Simulation summary

[r2SCAN meta-GGA] Ba5Re3O15Cl (P63cm): minimum rhenium–oxygen bond distance d_min = 1.74 Å, minimum barium–oxygen bond distance d_min = 2.72 Å, minimum barium–chlorine bond distance d_min = 3.35 Å
[r2SCAN meta-GGA] intermetallic Hf3Ni5 (Cmcm): shortest Ni–Ni bond length = 2.37 Å, minimum hafnium–nickel bond distance d_min = 2.51 Å